DFT results

Q: What does PET-MAD-S 1.6 (machine-learned potential) give for tetragonal hafnium zirconate (space group I-4m2) ((001) biaxial strain, ε = +0.75%)?
A: The volume is 14.3 Å³/atom.